Simulation summary

compound, space group, system, theory, remark, energy of defect formation with the Fermi level at the gap centre [eV]
α-magnesium orthogermanate, -, "O vacancy defect, site 8d at 0.16 0.52 0.27, in the growth that favours it most", r²SCAN with HSE06 band edges, further charges may be stable, 1.49
Ag₂InAlO₄, P-3m1, "Ho-on-Ag substitution, in equilibrium with the phases into which the crystal would decompose", r²SCAN with HSE06 band edges, further charges may be stable, 4.55
Sr₃AlSb₃, Cmce, "Li-on-Sr substitution, site 8f at 0 0.19 0.15, in the growth that favours it most", r²SCAN+rVV10 with HSE06 band edges, -, 0.80
MgZnSe₂, Pna2₁, "Zn vacancy defect, in the growth that favours it most", r²SCAN+rVV10 with HSE06 band edges, further charges may be stable, 1.45
NaPrO₂, I4₁/amd, "O self-interstitial, in the growth that favours it most", r²SCAN with HSE06 band edges, -, 1.32
C8H8O2, P21/c, "C vacancy, site 4e at 0.16 0.02 0.38, in equilibrium with the phases into which the crystal would decompose", r²SCAN+rVV10 with HSE06 band edges, -, 0.66
ZnGa2SiAs4, I-42m, "Al on Zn's site, in the growth that favours it most", r²SCAN with HSE06 band edges, -, 0.47
tetradymite-type Bi₂Te₂Se, R-3m, "N-on-Te substitution, in the growth that favours it most", r²SCAN+rVV10 with HSE06 band edges, -, 3.06
RhGeTe, Pbca, "O-on-Te substitution, in the growth that favours it most", r²SCAN with HSE06 band edges, -, 2.81
CuHgSeBr, Pmma, "Li-on-Hg substitution, site 2f at 0.25 0.5 0.72, in equilibrium with the phases into which the crystal would decompose", r²SCAN+rVV10 with HSE06 band edges, further charges may be stable, 0.80
TiGeTe₆, C2/m, "H in an interstitial position, in the growth that favours it most", r²SCAN+rVV10 with HSE06 band edges, -, 1.56
Be₂GeSiAs₄, I-4, "As vacancy defect, in the growth that favours it most", r²SCAN with HSE06 band edges, -, 2.58